Simulation summary

SnZnSe2 [P63mc, #186], sheet, 3-layer stack | r2SCAN+D3(BJ) | energy of cleavage 0.38 J/m²
Hf3TiS3Se5 [Pm], sheet, 1 layer | r2SCAN+D3(BJ) | energy of cleavage 0.35 J/m²
Bi2Sb2Se3Te3 [P2/m, #10], sheet, layer count 1 | rVV10 | energy of cleavage 0.43 J/m²
W2Mo3S4Se6 [Cm, #8], sheet, 2-layer stack | r2SCAN+D3(BJ) | energy of cleavage 0.47 J/m²
ZrTeS4 [P2/m, #10], sheet, 2-layer stack | HSE06+D3 | energy of cleavage 0.24 J/m²
ordered ReS0.5Se1.5 [P-1, #2], sheet, 2-layer stack | r2SCAN+D3(BJ) | energy of cleavage 0.44 J/m²
Pt4S2Se3Te3 [Cm, #8], sheet, layer count 1 | rVV10 | energy of cleavage 0.61 J/m²
Hf3SSe2Te3 [R3, #146], sheet, 2-layer stack | BEEF-vdW | energy of cleavage 0.21 J/m²
TeAsCl [P3m1, #156], sheet, 2-layer stack | rVV10 | energy of cleavage 0.67 J/m²
NbMoS4 [Cm, #8], sheet, layer count 1 | rev-vdW-DF2 | energy of cleavage 0.45 J/m²
CoTeI [C2/m, #12], sheet, layer count 1 | r2SCAN+rVV10 | energy of cleavage 0.28 J/m²
WSnS4 [Cm, #8], sheet, 3-layer stack | r2SCAN+rVV10 | energy of cleavage 0.33 J/m²
HfZrS2Se2 [P21/m], sheet, 2 layers | PET-OMat-S+D3(BJ) (machine-learned potential) | energy of cleavage 0.43 J/m²
RuInI6 [C2], sheet, 1 layer | MACE-MPA-0+D3(BJ) (machine-learned potential) | energy of cleavage 0.29 J/m²
MnIrCl6 [C2], sheet, 2 layers | LDA (remark: doubtful: the cells may differ in a second way, such as a distortion that only some of them made, so their differences needn't come from the stated change) | energy of cleavage 0.20 J/m²
matlockite-type PbFI, sheet, layer count 1 | vdW-DF-cx | energy of cleavage 0.33 J/m²